DFT results

compound  theory  remark  energy of the defect at the boundary minus that of the same defect in bulk NiAl [eV]
diffusion of self-interstitial Al in the plane of the Σ3 (111)/[1-10] symmetric tilt GB in NiAl (CsCl prototype)  r²SCAN  not checked against measurements; the defect's lowest form includes an antisite, and might come apart  -4.22